{"compound": "amorphous In-Zn oxide (In:Zn = 1:5)", "system": "In atom (bonded to 4 O and 2 H; to 5 O without the defect; 1.92 Å from the defect) at an O vacancy holding two H (charge 0; as two H on metals; the missing O was bonded to 2 In and 2 Zn; nearest metals Zn at 1.9 Å, In at 2.2 Å, In at 2.5 Å, Zn at 2.7 Å and Zn at 3.6 Å)", "method": "LAK on r2SCAN geometries", "remark": "such values missed their lab check, which had only other elements; a learned potential made the glass", "¹¹⁵In nuclear quadrupole coupling constant (C_Q) [MHz]": 216}
{"compound": "Hf0.5Zr0.5O2:Mg,Ta (6.25 and 12.5 cat%, respectively) in the monoclinic P21/c phase", "system": "fully relaxed Hf13Zr13Ta4Mg2O64 supercell, one special quasi-random structure", "method": "r2SCAN+rVV10", "orientationally averaged static dielectric constant, clamped cell": 19.1, "lowest principal clamped static permittivity ε^S": 15.7, "middle principal static relative permittivity at fixed strain": 19.9, "highest principal static relative permittivity at constant strain": 21.8}
{"compound": "In-Ga-Zn oxide (amorphous, 1:3:6 metal atomic ratio)", "system": "O atom (bonded to 2 In and 2 Zn; 3.47 Å from the defect) at interstitial H (charge -1; as a hydroxyl; nearest metals Zn at 2.5 Å, Ga at 2.5 Å, Zn at 2.5 Å, Ga at 2.7 Å and Zn at 3.0 Å)", "method": "HSE06 on r2SCAN geometries", "remark": "such values missed their lab check; a learned potential made the glass; metals trap two of the electrons, and in HSE06 such forms are almost never as stable as charge +1; includes a lasting rearrangement of the glass", "C_Q(¹⁷O) [MHz]": -2.86}
{"compound": "amorphous InGaZnO4 cooled from the melt at 3 K/ps", "system": "O atom (bonded to 3 Ga; 3.09 Å from the defect) at an O vacancy with one H 2.1 Å away (charge -1; as H on metal; the missing O was bonded to 2 In, 1 Ga and 1 Zn; the metals nearest to the vacant site are In at 1.3 Å, In at 2.1 Å, Ga at 2.3 Å, Zn at 2.7 Å and Ga at 3.4 Å)", "method": "DFT-r2SCAN", "remark": "not checked against measurements; a learned potential made the glass; metals trap two of the electrons, and in HSE06 such forms are almost never as stable as charge +1; without the cell's charged background, about 0.2 eV higher per unit of positive charge; with the core hole its sign may differ", "ΔEB(O 1s, initial state) with respect to the pristine-film O average [eV]": 0.47, "O 1s binding energy shift without final-state effects, relative to the same atom in the absence of the defect [eV]": 0.35}
{"compound": "3-atom Sb cluster on the β-Si3N4(10-10) surface terminated by 4.5 NH2 and 4.5 NH per nm²", "system": "most stable structure located, not reacted with the substrate", "method": "r2SCAN+rVV10", "remark": "this method missed its lab check", "Eb/n relative to isolated adatoms (positive = attractive) [eV]": 1.73, "binding energy per atom relative to free atoms (positive = bound) [eV]": 2.14}
{"compound": "In-Ga-Zn oxide (amorphous, 3:1:1 metal atomic ratio)", "system": "O atom (bonded to 3 In; 2.90 Å from the defect) (the higher in shift of 2 such) at interstitial H (charge -1; as H on metal; nearest metals In at 1.8 Å, In at 2.2 Å, In at 2.8 Å, Ga at 3.6 Å and In at 3.6 Å)", "method": "DFT-r2SCAN", "remark": "not checked against measurements; a learned potential made the glass; the structure isn't a minimum in HSE06; usually not the lowest form at this charge; includes a lasting rearrangement of the glass; without the cell's charged background, about 0.2 eV higher per unit of positive charge; with the core hole its sign may differ", "ΔEB(O 1s, initial state) with respect to the pristine-film O average [eV]": -0.17, "O 1s binding energy shift without final-state effects, relative to the same atom in the absence of the defect [eV]": 0.04}
{"compound": "near-interface V_O, SiO2 on the polar faces of Al0.25Ga0.75N", "system": "1.1 Å into the amorphous SiO2 from interface 2, the N face, (000-1), of Al0.25Ga0.75N against SiO2, total charge 0, reaction: Si-Si + H2O → Si-OH + H-Si", "method": "RPBE", "remark": "one path at one site in one model; the bonds that change differ from those named; an end point may not be fully relaxed; the reactants have a lower arrangement; not checked against measurements", "energy of the initial state with respect to the neutral site plus free H2O [eV]": 0.19}
{"compound": "a-CaMgSi2O6", "system": "one triplet O2 molecule", "method": "r2SCAN+rVV10", "remark": "not checked against measurements; a learned potential made the glass; the search can miss sites where the gas takes an electron or reacts", "solution energy E_sol at the lowest-energy site (gas-phase reference, negative = bound, median over 5 simulation cells) [eV]": 0.23, "zero-point-corrected solution energy at the lowest-energy site (gas-phase reference, negative when bound, median over 5 cells) [eV]": 0.28}
{"compound": "adsorbed rhenium cluster of 6 atoms on clean TaC(100)", "system": "no reaction with the surface", "method": "RPBE", "remark": "the same calculation in r2SCAN+rVV10 missed its lab check", "flat-lying to heaped or upright conversion energy [eV]": 0.01}
{"compound": "interstitially incorporated V in amorphous NbN", "system": "relaxed from the largest voids, site-averaged", "method": "DFT-r2SCAN", "remark": "not checked against measurements; a learned potential made the glass; the glass settled further at some sites", "solution energy relative to bulk V [eV]": -0.54}
{"compound": "CH2NH on Al/Cu-terminated η2-CuAl(001) (axis setting b < c < a)", "method": "rev-vdW-DF2", "remark": "this method missed its lab check on binding energies", "G_ads (harmonic), 10 Pa, 200 °C [eV]": -0.83, "G_ads (harmonic), 10 Pa, 300 °C [eV]": -0.56, "G_ads (harmonic), 10 Pa, 400 °C [eV]": -0.29}
{"compound": "Co", "space_group": "P6_3/mmc", "system": "substrate-free layer, 1.19 nm thick, parallel to the (0001) plane, slab of 6 atomic layers, ordered N adlayer (9.6 atoms/nm²) on the top surface, 300 K, transport along [11-20], projected onto atomic spheres", "method": "DFT-PBEsol", "relative contribution of adsorbed nitrogen to the ballistic conductance [%]": 2.5, "relative contribution of atomic layer 1 from the top to the ballistic conductance [%]": 20.6, "relative contribution of atomic layer 2 from the top to the ballistic conductance [%]": 15.3, "relative contribution of atomic layer 3 from the top to the ballistic conductance [%]": 14.0, "relative contribution of atomic layer 4 from the top to the ballistic conductance [%]": 17.0, "relative contribution of atomic layer 5 from the top to the ballistic conductance [%]": 13.3}
{"compound": "adsorbed HCOO on Mo(321) with preadsorbed CH2CHCH2 at 2.7 per nm²", "system": "supercell area of 1.11 nm²", "method": "r2SCAN+rVV10//rev-vdW-DF2", "remark": "the same calculation in rev-vdW-DF2 missed its lab check on clean surfaces", "formation energy w.r.t. H2O(g) + CH4(g) + H2(g) [eV]": -0.12, "coverage-induced change in adsorption energy from the clean surface (positive if weaker) [eV]": 0.27}
{"compound": "beta-Ga2O3", "space_group": "C2/m", "system": "defect pair of a carbon substitutional on oxygen and a zinc substitutional on gallium, charge 0, spin 1/2, on the Ga site with 4 O at a mean 1.84 Å and the O site with 3 Ga at a mean 1.87 Å, about C1 symmetry, nucleus: O with 1 C at 1.46 Å and 2 Ga at 2.00 Å, 1.46 Å from the atom with the most spin", "method": "DD-PBE0 on HSE06 geometries", "a_iso(¹⁷O) [MHz]": -8.33, "electron–nuclear dipolar coupling constant T for ¹⁷O (A∥ = A_iso + 2T) [MHz]": -11.0, "¹⁷O quadrupolar coupling constant CQ [MHz]": -7.05, "net spin within the atom's Voronoi cell [electrons]": 0.061}
{"compound": "additional aluminum atom in the amorphous La2Hf2O7 matrix", "system": "in charge state +3, mean value across supercells", "method": "HSE06 on r2SCAN geometries", "remark": "not checked against measurements; a learned potential made the glass; a lower path may be missing", "migration energy barrier to a distance of 10 Å, referenced to the lowest site [eV]": 3.02}
{"compound": "amorphous In-Ga oxide (In:Ga = 1:2)", "system": "Ga atom (bonded to 5 O; 3.73 Å from the defect) at interstitial H (charge +1; as a hydroxyl; nearest metals Ga at 2.4 Å, In at 2.6 Å, In at 2.7 Å, In at 2.9 Å and Ga at 3.1 Å)", "method": "DFT-r2SCAN", "remark": "not checked against measurements; a learned potential made the glass; without the cell's charged background, about 0.2 eV higher per unit of positive charge; with the core hole its sign may differ", "ΔEB(Ga 1s, initial state) with respect to the pristine-film Ga average [eV]": 0.14, "Ga 1s binding energy shift without final-state effects, relative to the same atom in the absence of the defect [eV]": 0.08}
{"compound": "amorphous In-Ga-Zn oxide (In:Ga:Zn = 1:2:1)", "system": "O atom (of a hydroxyl; neighbours Ga at 1.96 Å (which has 5 O), Zn at 2.06 Å (3 O); H at 0.969 Å; 0.97 Å from the defect) at interstitial H (charge -1; as a hydroxyl; nearest metals Zn at 2.5 Å, Ga at 2.5 Å, Ga at 2.6 Å, Zn at 2.9 Å and Ga at 3.1 Å)", "method": "HSE06 ΔSCF on r2SCAN geometries", "remark": "a learned potential made the glass; it may ionize in a larger cell; metals trap two of the electrons, and in HSE06 such forms are almost never as stable as charge +1; includes a lasting rearrangement of the glass; without the cell's charged background, about 0.2 eV higher per unit of positive charge", "O 1s XPS binding energy shift vs. the mean over O atoms in the defect-free film [eV]": 0.28}
{"compound": "Ge-segregated Ru(0001)/TaN(0001) coincidence interface, with TaN in the WC prototype and Ta-terminated", "system": "lowest-energy site, one solute atom per 1.01 nm², 16:13 surface unit cell match, twist angle 13.9°, TaN strain 2.2% and 2.2%", "method": "DFT-r2SCAN", "remark": "an idealized interface, with no sites tried inside the TaN", "solute-to-nearest-Ru distance for the Ge solute [Å]": 2.45, "solute-to-nearest-Ta distance for the Ge solute [Å]": 2.58, "Bader charge of solute Ge [e]": -0.04, "atomic volume of the Ge solute (Voronoi) [Å3]": 14.0}
{"compound": "V_O carrying 2 extra H atoms near the Al2O3/GaN(0001) heterointerface", "system": "interface 1 between GaN (Ga face, (0001)) and amorphous Al2O3, 4.8 Å into the Al2O3", "method": "HISS", "remark": "one site in one model; shallow levels aren't counted; the passivant doesn't stay bonded at the defect; a nearby site is lower; a lower state of another sort isn't counted", "charge state with minimum formation energy at the GaN VBM [e]": 4, "q (EF at GaN CBM) [e]": 0.00}
{"compound": "the reaction SiH3N(CH3)2* → SiH2N(CH3)2* + H* on Co/Si-terminated CoSi(100) precovered with 8.5 Cl per nm²", "system": "1.17 nm² cell", "method": "harmonic transition-state theory on rev-vdW-DF2", "remark": "this method missed its lab check on clean surfaces' barriers; the surface itself rearranges; the layer rearranges into a higher form than its reference, and a lower one may exist; any barrier to entering the layer is left out; may be too fast, as any rise to the separated fragments isn't counted", "log10 of the reactive sticking coefficient at 300 °C, neglecting site blocking by the layer": -7.6}
{"compound": "wurtzite AlN alloyed with Zn and Sn at 8.33% and 8.33% of the cation sites, respectively", "system": "zero pressure, single Al40Zn4Sn4N48 SQS realization, uniform (no nucleation or domain walls) switching through the layered hexagonal structure", "method": "DFT-r2SCAN", "remark": "the same calculation in r2SCAN+rVV10 missed its lab check; real films switch at far lower fields", "intrinsic switching field from the maximum slope of the energy path, forward [MV/cm]": 31.4, "theoretical intrinsic coercivity from the steepest slope of the polarization-reversal path, backward [MV/cm]": 30.8}
{"compound": "2H-WS2 (space group P63/mmc) with F replacing 1% of the S atoms (3.7×10²⁰ cm⁻³)", "system": "bulk layered crystal, periodic neutral dopants, undoped r2SCAN+rVV10 lattice, site symmetry m, no SOC", "method": "TASK on r2SCAN+rVV10 geometries", "remark": "not checked against measurements; another form is close in energy, and other methods may prefer it", "F contribution to the conduction band minimum [%]": 1.4, "exchange splitting of the conduction band minimum (minority minus majority spin) [eV]": -0.011}
{"compound": "c-Si", "system": "defect pair of carbon on a lattice site and carbon on a lattice site, μ_tot(q = -1) = 1 μB, μ_tot(q = -2) = 0 μB", "method": "DD-r2SCAN", "remark": "the pair isn't bound at some charges; such values missed their lab check", "Franck–Condon shift dFC in charge state -1, from the geometry of charge state -2 [eV]": 0.11, "Huang–Rhys factor on the q = -1 potential energy surface, starting from the q = -2 structure": 3.2, "effective harmonic phonon energy of the q = -1 potential energy curve in the -1/-2 configuration coordinate diagram [meV]": 34, "Franck–Condon shift dFC in charge state -2, from the geometry of charge state -1 [eV]": 0.12, "Huang–Rhys factor on the q = -2 potential energy surface, starting from the q = -1 structure": 3.3, "effective harmonic phonon energy of the q = -2 potential energy curve in the -1/-2 configuration coordinate diagram [meV]": 37}
{"compound": "the reaction Ni(CH2CHCH2)(Cp)* → Ni(cyclo[CCHCHCHCH])(CH2CHCH2)* + H* on Ni/Si-terminated NiSi(111) precovered with 7.8 Ni per nm²", "system": "1.16 nm² cell", "method": "rev-vdW-DF2", "remark": "this method missed its lab check on clean surfaces' barriers; it binds differently on the clean surface", "transition-state energy relative to that on the clean surface, both referenced to the gas phase [eV]": -2.08}